Calculated properties

- LiMnO4 (Cmcm), neutral Mn vacancy, 48-atom cell: HISS calculated max. energy gap near EF 1.077 eV, calculated energy of the lowest unoccupied state relative to the highest occupied state 0.657 eV, total magnetization of the cell 5 μB, largest atomic spin magnetic moment 0.811 μB
- In2Ga4N5As (P3, trigonal), neutral N-site vacancy (VN) (next to 4 Ga), 36-atom host supercell: GGA-PBEsol calculated max. energy gap near EF 1.033 eV, calculated energy of the lowest unoccupied state relative to the highest occupied state 0.000 eV
- SrBiVO5 (P-1, triclinic), neutral vanadium-site vacancy (v_V), 32-atom host supercell: HSE06 calculated max. energy gap near EF 2.496 eV, calculated energy of the lowest unoccupied state relative to the highest occupied state 2.496 eV, total magnetization of the cell 1 μB, largest atomic spin magnetic moment 0.329 μB
- HgZn2Te3 (Cm, monoclinic), Se-for-Te substitution (SeTe) (site 1 of 6), substitution level 1/18: GGA-PBEsol calculated max. energy gap near EF 0.415 eV, calculated energy of the lowest unoccupied state relative to the highest occupied state 0.415 eV